Computed values

ordered ZnS₀.₆₂₅Te₀.₃₇₅ [Cm, #8], neutral antisite tellurium on the sulfur sublattice (site 2 of 5), 32-atom cell / hybrid DFT (HSE06) / calculated maximum bandgap in the neighbourhood of the Fermi energy 1.741 eV / calculated gap between the highest occupied and lowest unoccupied levels 1.741 eV
TiPt5P [P4/mmm], S substituting for P, 1 in 4 / DFT (LDA) (remark: doubtful: it includes the strain energy of another functional's geometry) / ΔE_sub 1.77 eV